| Crystal | Symmetry | Case | Functional | Remark | Lowest resonant phonon-scattering frequency (sharp or broad, from the scattering phase shifts) [THz] |
|---|---|---|---|---|---|
| ZnInGaO4 | R3m | Be on Ga's site, ordered model, charge -1 | HSE06 (partly with r²SCAN force constants) + T-matrix | not checked against measurements; the defect's scattering is probably a little low; a charged defect's resonance can depend on the cell's size; the real, disordered material conducts heat much less well | 2.5 |
| C | Fd-3m | La on C's site, charge -1 | r²SCAN + T-matrix | not checked against measurements | 4.3 |
| BN | F-43m | interstitial Mg, neutral | r²SCAN + T-matrix | not checked against measurements | 7.1 |
| β-Si3N4 | P63/m | interstitial C, charge -2 | PBEsol (partly with r²SCAN force constants) + T-matrix | not checked against measurements; the defect's scattering is probably a little low; a charged defect's resonance can depend on the cell's size; this method makes the pure crystal's conductivity far too high | 5.0 |
| 2H-aluminium nitride | - | N-site Si (Si_N), charge -1 | HSE06 (partly with r²SCAN force constants) + T-matrix | not checked against measurements; the defect's scattering is probably a little low; a charged defect's resonance can depend on the cell's size; the change in the bonds probably reaches beyond the atoms calculated | 5.0 |
| elemental silicon-I | - | N interstitial (N_i), charge +1 | PBEsol (partly with r²SCAN force constants) + T-matrix | not checked against measurements; from a small supercell, whose images affect the defect strongly; rough, as an atom is too loosely held to be harmonic | 1.9 |
| zincblende carborundum | - | Si-site Li (Li_Si), neutral, 3 unpaired electrons | r²SCAN + T-matrix | not checked against measurements; leaves out scattering by the defect's spin or reorientation; the change in the bonds probably reaches beyond the atoms calculated | 7.0 |
| corundum-type gallium sesquioxide | - | Fe interstitial (Fe_i), charge +2, 4 unpaired electrons | PBEsol (partly with r²SCAN force constants) + T-matrix | not checked against measurements; the defect's scattering is probably a little low; a charged defect's resonance can depend on the cell's size; leaves out scattering by the defect's spin or reorientation | 2.2 |
| zincblende gallium monoarsenide | F-43m | Ga-site P (P_Ga), neutral | r²SCAN + T-matrix | not checked against measurements | 1.5 |
| rocksalt magnesium monoxide | - | Mg-site Er (Er_Mg), charge +1 | r²SCAN + T-matrix | not checked against measurements; the defect's scattering is probably a little low; a charged defect's resonance can depend on the cell's size | 4.0 |
| monoclinic hafnium(IV) oxide | - | O-site Se (Se_O), threefold O site, neutral, Se relaxed off the site | r²SCAN + T-matrix | not checked against measurements; the host's anharmonic force constants fit less well than usual | 3.0 |
| wurtzite gallium mononitride | P6_3mc | Ga-site Na (Na_Ga), charge +1, 3 unpaired electrons | HSE06 (partly with r²SCAN force constants) + T-matrix | not checked against measurements; the defect's scattering is probably a little low; a charged defect's resonance can depend on the cell's size; leaves out scattering by the defect's spin or reorientation; the change in the bonds probably reaches beyond the atoms calculated; from a small supercell, whose images affect the defect strongly | 3.7 |
| c-boron monophosphide | - | B-site Sn (Sn_B), charge +1 | r²SCAN + T-matrix | not checked against measurements | 3.7 |
| c-diindium trioxide | - | vacant O lattice site, charge +2 | HSE06 (partly with r²SCAN force constants) + T-matrix | not checked against measurements; the defect's scattering is probably a little low; a charged defect's resonance can depend on the cell's size; the change in the bonds probably reaches beyond the atoms calculated; a lower structure may have been missed; this charge state may not be the stable one | 3.2 |
| zincblende GeSi | - | Ge-site Pd (Pd_Ge), ordered model, neutral | PBEsol (partly with r²SCAN force constants) + T-matrix | not checked against measurements; rough, as its electronic state depends on the k-points; the real, disordered material conducts heat much less well; the force constants are rough | 1.1 |
| α-aluminum(III) oxide | - | Fe interstitial (Fe_i), charge +1, 3 unpaired electrons | r²SCAN + T-matrix | not checked against measurements; the defect's scattering is probably a little low; a charged defect's resonance can depend on the cell's size; leaves out scattering by the defect's spin or reorientation | 4.3 |
| zinc-blende GaP | F-43m | Hf on Ga's site, charge +1 | PBEsol (partly with r²SCAN force constants) + T-matrix | not checked against measurements; the defect's scattering is probably a little low; a charged defect's resonance can depend on the cell's size; from a small supercell, whose images affect the defect strongly | 1.9 |
| B3 aluminum monophosphide | - | H interstitial (H_i), charge +1 | HSE06 (partly with r²SCAN force constants) + T-matrix | not checked against measurements; the defect's scattering is probably a little low; a charged defect's resonance can depend on the cell's size; rough, as an atom is too loosely held to be harmonic | 2.0 |
| wurtzite zinc monoxide | - | Zn-site Au (Au_Zn), charge -1, Au relaxed off the site | r²SCAN + T-matrix | not checked against measurements; the defect's scattering is probably a little low; a charged defect's resonance can depend on the cell's size | 1.5 |
| zincblende indium monoarsenide | F-43m | As-site O (O_As), charge +1 | HSE06 (partly with r²SCAN force constants) + T-matrix | not checked against measurements; the defect's scattering is probably a little low; a charged defect's resonance can depend on the cell's size | 1.1 |
| zincblende indium monophosphide | F-43m | H interstitial (H_i), charge +1 | PBEsol (partly with r²SCAN force constants) + T-matrix | not checked against measurements; the defect's scattering is probably a little low; a charged defect's resonance can depend on the cell's size; rough, as an atom is too loosely held to be harmonic | 1.2 |